Computed values

cubic AlHfMn2 in Fm-3m, No. 225, (331)-oriented surface
functional: r2SCAN
remark: perhaps lowered by a distortion
γ_surf: 1.77 J/m2

cubic RhSr2H6 in Fm-3m, No. 225
functional: r2SCAN
calculated bandgap: 0.00 eV

cubic Ir2ScY in Fm-3m, No. 225
functional: r2SCAN
volume: 18.3 Å³/atom

monoclinic B13C4N13 in Cc, No. 9
functional: r2SCAN+rVV10
volume: 8.8 Å³/atom

NiHfO3 in R-3
functional: r2SCAN+U
largest atom-resolved magnetic moment: 1.72 μB
saturation magnetization: 0.00 T
magnetic energy difference ΔE = E_other − E_FM (lowest-energy other order): -2 meV per magnetic atom

Ti3Mo2Tc2 in Cmcm, (170) surface
functional: r2SCAN
workfunction: 3.98 eV

orthorhombic YNa2F5 in Cmcm, No. 63
functional: HSE06
calculated bandgap: 8.62 eV

triclinic Sn7TiPaCr8As7O48 in P1, No. 1
functional: r2SCAN+U
E_form: -2.01 eV per atom